Calculations on Cs4BiSbO5 (space group Cm) with HSE yield an average distance from Sb to its 3 nearest neighbors of 1.942 Å and an average distance from Bi to its 3 nearest neighbors of 2.054 Å.
Calculations on AsSb5 (space group Cm) with r2SCAN+D3(BJ) yield an average distance from Sb to its 3 nearest neighbors of 2.832 Å.
With rev-vdW-DF2, we obtain for Sb₂As₂Te₃ (space group #6) an average distance from Sb to its 3 nearest neighbors of 2.900 Å and an average distance from As to its 3 nearest neighbors of 2.832 Å.
With r²SCAN, we obtain for Ba₂Ca₂Au₄BiSb₃ (space group #8) an average distance from Sb to its 3 nearest neighbors of 2.736 Å and an average distance from Bi to its 3 nearest neighbors of 2.815 Å.